DFT results

crystal, symmetry, method, result
orthorhombic SnInNi2, "Pmmn, no. 59", DFT (r2SCAN), interband ε2 (0.5 eV) 23; interband ε2 (0.75 eV) 33; interband ε2 (1 eV) 23; interband ε2 (1.25 eV) 18; interband ε2 (1.5 eV) 18; interband ε2 (2 eV) 10
La3TiO6, Cmc21, r²SCAN+U, site moments (Ti) 0.62 μB